Computed values

When SrYAuS3 [P21/m] is calculated with r²SCAN, the formation energy is -1.8 eV/atom. When Pt2Te [No. 194] is calculated with r²SCAN, the formation energy is -0.2 eV/atom.